Task: estimate the HSE06 on r2SCAN geometries result for an O atom (bonded to 3 In and 1 Zn; 2.59 Å from the defect) at an O vacancy holding one H (charge -1; as H on metal; the missing O was bonded to 2 In and 2 Zn; nearest metals Zn at 1.6 Å, Zn at 2.2 Å, In at 2.3 Å, In at 2.6 Å and Zn at 3.1 Å) in InGaZnO4 in the amorphous state (remark: such values missed their lab check; a learned potential made the glass; it may ionize in a larger cell; metals trap two of the electrons, and in HSE06 such forms are almost never as stable as charge +1; includes a lasting rearrangement of the glass; the sign means little, as η is near 1).
Answer: ¹⁷O quadrupolar coupling constant C_Q 3.37 MHz

Q: What does LAK on r2SCAN geometries give for an H atom (neighbours Zn at 1.67 Å (which has 3 O), In at 1.88 Å (4 O); nearest O at 2.71 and 2.73 Å) at interstitial H (charge -1; as H on metal; nearest metals Zn at 1.7 Å, In at 1.9 Å, Zn at 2.7 Å, Ga at 2.9 Å and Zn at 3.4 Å) in amorphous oxide with a metal composition of In:Ga:Zn = 1:1:2 (remark: such values missed their lab check, which had only other elements; a learned potential made the glass; usually not the lowest form at this charge; includes a lasting rearrangement of the glass)?
A: The NQCC C_Q for ²H is 0.063 MHz and the EFG asymmetry parameter η is 0.25.